Calculated properties

| Crystal | Space group | System | Functional | Remark | Result |
|---|---|---|---|---|---|
| a-SiO2 surface, OH coverage 4.1 nm⁻² | - | etch step (*O)3Si(OH) + HF(g) → (*O)2SiF(OH) + *OH (HF breaking the Si-O back bond, with a neighbouring group of the surface as the proton's relay), site with one Si atom initially bonded to four O atoms (1.59, 1.61, 1.64, 1.65 Å), 1.45 nm² surface cell | transition-state theory on r²SCAN+rVV10 | this method missed its lab check on barriers; one patch of a glass that a learned potential made; one site of one small amorphous model; the surface is metastable, as it has a lower form | base-10 logarithm of the forward rate per unoccupied site in s⁻¹, from the gas at 1 Torr, 250 °C -0.3; base-10 logarithm of the forward rate per unoccupied site in s⁻¹, from the gas at 1 Torr, 600 °C 0.7; log10 k_ads→TS (s⁻¹) at 25 °C, adsorbed state as reactant -4.8; log10 k_ads→TS (s⁻¹) at 250 °C, adsorbed state as reactant 2.3; log10 k_ads→TS (s⁻¹) at 600 °C, adsorbed state as reactant 6.0 |
| Al_i in amorphous W64B20N16 | - | initial guess: largest voids, structure relaxed, mean across sites | r²SCAN | a learned potential made the glass | atoms-in-molecules (AIM) charge on Al at the saddle of the easiest diffusion jump 2.09 e; V_Bader(Al) at the lowest-barrier saddle point 5.2 Å3; on-site magnetic moment of aluminum at the saddle point of the lowest-activation-energy hop 0.0 μ_B; NN distance of Al (saddle point, lowest-barrier hop) 1.99 Å |
| atomic C on the Rh(111) surface | - | 1.8 C atoms/nm², most stable site | rev-vdW-DF2 | - | C z-coordinate relative to the top atoms of the clean slab (positive towards vacuum) 1.03 Å; C–Rh nearest-neighbour distance 1.89 Å; net charge on carbon (Bader partitioning) -0.36 e |
| PZT 50/50 (Pb₂ZrTiO₆) | R3m | Ce-for-Pb substitution, substitutional 3a site bonded to 9 O, mean bond length at the site 2.77 Å, atoms exchanged with the pure elemental phases | rev-vdW-DF2 with HSE06 band edges | not checked against measurements | formation energy with the Fermi level at midgap -5.26 eV; preferred defect charge q with the electron chemical potential at mid-gap 1 e |